DFT results

Crystal; System; Functional; Remark; Result
reaction Ir(CH2CHCHCH2)(Cp)* + O* → Ir(CH2CHCHCH2)* + cyclo[CH(O)CHCHCHCH]* on Ir(111) precovered with 7.4 O per nm²; surface cell area 1.61 nm²; harmonic transition-state theory on optB88-vdW//rev-vdW-DF2; "the same calculation in rev-vdW-DF2 missed its lab check on clean surfaces' barriers; the barrier may be too high, as the path starts above the reactants' lowest state; the path may rise further; only an estimate, as no saddle converged; may be too fast, as any rise to the separated fragments isn't counted"; "log10 of the forward rate coefficient in s⁻¹ per surface site at 200 °C, for unit coverages of the reactants -12.1; log10 of the forward rate coefficient in s⁻¹ per surface site at 300 °C, for unit coverages of the reactants -7.8; log10 of the forward rate coefficient in s⁻¹ per surface site at 400 °C, for unit coverages of the reactants -4.8"
Rh(C2H4)2(ads) → Rh(C2H4)(ads) + C2H4(ads) on Rh(100); -; harmonic transition-state theory on optB88-vdW//rev-vdW-DF2; the same calculation in rev-vdW-DF2 missed its lab check on barriers; "log10 of the rate constant of the forward reaction in s⁻¹ at 200 °C 11.0; log10 of the rate constant of the forward reaction in s⁻¹ at 300 °C 11.4; log10 of the rate constant of the forward reaction in s⁻¹ at 400 °C 11.7; log10 of the reverse rate coefficient in s⁻¹ per surface site at 300 °C, for unit coverages of the reacting species 10.5"